DFT results

| crystal | space group | theory | largest spin moment on one atom [μB] |
|---|---|---|---|
| LiNi6Sn4 | R-3m | DFT-PBE | 0.000 |